DFT results

| Crystal | Symmetry | Method | net spin moment [Bohr magnetons per atom] |
|---|---|---|---|
| tetragonal V<sub>2</sub>GaS<sub>4</sub> | #141 | DFT (r2SCAN) | 0.0 |